* p(2×2)-O/Ir(111) (0.25 ML, fcc hollow), Cl atom (bonded to Mo, and to Ir of the surface; one of 2 alike) of intact adsorbed MoCl5, coverage 0.98 per nm²: r2SCAN ΔSCF on r2SCAN+rVV10 geometries (remark: its lab check passed, but had no case like this; may be in another magnetic state; at best metastable, as a reacted form is lower; a bond of the surface opens) EB(Cl 2p3/2) (EF = 0, calibrated to one experimental line) 197.48 eV
* Ge4SeS3 in P-1, Si on S's site, an ordered alloy, on the 2i site with 3 Ge neighbours at a mean 2.44 Å: DD-RSH-CAM (remark: this charge state isn't settled) r_min(Si–Ge), charge state q = 0 2.45 angstrom, off-center displacement of Si (charge state 0) 0.65 angstrom, r_min(Si–Ge), charge state q = -2 2.46 angstrom, off-center displacement of Si (charge state -2) 0.11 angstrom
* a-In–Ga–Zn–O with cation ratio In:Ga:Zn = 2:1:1, O atom (bonded to 3 In and 1 Zn; 3.29 Å from the defect) at interstitial H (charge +1; as a hydroxyl; nearest metals Zn at 2.5 Å, In at 2.5 Å, Ga at 2.7 Å, In at 2.7 Å and In at 2.9 Å): r2SCAN (remark: not checked against measurements; a learned potential made the glass; includes a lasting rearrangement of the glass; without the cell's charged background, about 0.2 eV higher per unit of positive charge; with the core hole its sign may differ) ΔEB(O 1s, initial state) with respect to the pristine-film O average -0.01 eV, initial-state O 1s core-level shift (CLS) from the same atom's binding energy in the pristine structure -0.03 eV
* amorphous oxide of In and Zn in the atomic ratio 1:5, Zn atom (with a share of the trapped electrons; neighbours O at 1.95, 1.96 and 2.01 Å; nearest metal In at 2.77 Å; 2.07 Å from the defect) at an O vacancy (charge 0; the missing O was bonded to 2 In and 2 Zn; nearest metals In at 1.7 Å, Zn at 1.9 Å, Zn at 2.1 Å, In at 2.9 Å and Zn at 3.2 Å): LAK ΔSCF on r2SCAN geometries (remark: not checked against measurements; a learned potential made the glass; it may ionize in a larger cell) ΔBE(Zn 2p) relative to the Zn mean in the defect-free film -0.06 eV
* gas-phase protolytic ligand exchange between ZrCl4 and CH3CH(CH3)OH forming Zr(CH3CH(CH3)O)Cl3 and HCl: ωB97M-V//ωB97X-D3(BJ) (remark: this method missed its lab check on transition metals' reaction enthalpies) enthalpy of reaction at 298 K -14.7 kJ/mol, reaction free energy ΔG at 100 °C and 1 bar -10.7 kJ/mol, reaction free energy ΔG at 200 °C and 1 bar -8.8 kJ/mol, reaction free energy ΔG at 300 °C and 1 bar -6.9 kJ/mol, reaction free energy ΔG at 400 °C and 1 bar -4.9 kJ/mol
* GaN, nearest-neighbor Fe(Ga)–Mg(Ga) pair, charge 0, Cs symmetry, atom: the defect's Mg, with 4 N as neighbours: r2SCAN largest eigenvalue of the on-site force-constant matrix (all other atoms held fixed) 15.0 eV/Å², on-site force constant along the intermediate principal axis (all other atoms fixed) 13.1 eV/Å², on-site force constant along the softest direction (all other atoms fixed) 10.7 eV/Å²
* unsupported 6-cation-layer (001) slab cleaved from ferroelectric o-Hf0.5Zr0.5O2 (Pca21), polar axis c, Hf and Zr in alternate planes, with 1 H2O taken up on each face per 26 Å² cell, faces named by its polarization as cut: one-shot HSE06 on r2SCAN+rVV10 orbitals and geometries (remark: not checked against measurements; the film left that phase as it relaxed, and what it became depends on the search) surface excess energy per unit area relative to the parent crystal and gaseous H2O at 0 K, averaged over both sides 0.391 J/m², ΔE vs. bulk m-phase (P21/c) and free H2O at 0 K 174.2 meV per cation
* elementary step H2(ads) + Cl(ads) → HCl(ads) + H(ads) on Al/Co-terminated CoAl(110) at a precoverage of 7.7 Cl nm⁻², 0.91 nm² cell: harmonic transition-state theory on r2SCAN+rVV10//rev-vdW-DF2 (remark: the same calculation in rev-vdW-DF2 missed its lab check on clean surfaces' barriers; the energy of spin polarization is rev-vdW-DF2's; DFT didn't follow the whole path; the slab's lower magnetic state isn't used) log10(k_rev/s⁻¹) at 300 °C, per site at unit coverages 6.2
* near-interface Si vacancy in Si2N2O/Si(001), 2.1 Å into the Si from interface 2, at a site bonded to 4 Si: r2SCAN (remark: one site in one model; the same calculation in HSE06 missed its lab check) U_eff (q = +1) 0.28 eV, U_eff (q = 0) 0.93 eV, U_eff (q = -1) 0.55 eV
* beta-Ga2O3, point defect Re(Ga), charge +3, spin 1/2, on the Ga site with 6 O at a mean 2.00 Å, about Cs symmetry, nucleus: Re with 6 O at 1.86 to 2.02 Å, part of the defect and with the most spin: HSE06 (remark: transition-metal guests' couplings missed their lab check; the orbital term is left out, and may be large) anisotropic ¹⁸⁷Re hyperfine constant b (A∥ = a + 2b) -242 MHz
* amorphous oxide of Ga and Zn in the atomic ratio 5:1, O atom (bonded to 3 Ga at 1.82 to 1.99 Å), defect-free, quenched sample 4: LAK on r2SCAN geometries (remark: such values missed their lab check; a learned potential made the glass) C_Q(¹⁷O) 4.40 MHz
* stibnite (Sb2S3), point defect Sn(S), on the 4c site with 3 Sb neighbours at a mean 2.75 Å: DD-RSH-CAM (remark: a charge may not be stable; an unsure finite-size correction) (+6/+4) level relative to the valence band maximum 0.19 eV, (+6/+4) level's depth below the conduction band minimum 1.62 eV